{"compound": "ordered PbZr0.5Ti0.5O3", "space_group": "No. 107", "system": "Ta on the Zr site, 1 of 4 replaced", "method": "DFT (PBEsol)", "unit-cell edge length a [Å]": 5.669, "unit-cell edge length c [Å]": 8.225, "average of the 6 shortest interatomic distances from the doping site [Å]": 2.015, "volume change per atom [%]": -0.860}
{"compound": "SnSSe", "space_group": "No. 186", "method": "PBE+D3(BJ)", "unit-cell edge length a [Å]": 3.751, "unit-cell edge length c [Å]": 11.91, "density ρ [g/cm3]": 5.260, "average distance from each atom to its closest neighbor [Å]": 2.644, "mean interlayer distance [Å]": 5.953}
{"compound": "Zn5CdS3Se3", "space_group": "No. 8", "method": "DFT-LDA", "unit-cell edge length a [Å]": 19.34, "lattice constant b [Å]": 3.881, "unit-cell edge length c [Å]": 6.756, "density ρ [g/cm3]": 5.094, "average distance from each atom to its closest neighbor [Å]": 2.356, "angle β between the conventional lattice vectors a and c [degrees]": 96.75}
{"compound": "ordered InP0.75As0.25", "space_group": "No. 38", "system": "Sb on the As site, 1 of 4 replaced", "method": "DFT (PBE)", "unit-cell edge length a [Å]": 4.264, "lattice constant b [Å]": 8.530, "unit-cell edge length c [Å]": 12.05, "average of the 4 shortest interatomic distances from the doping site [Å]": 2.771, "volume change per atom [%]": 1.397}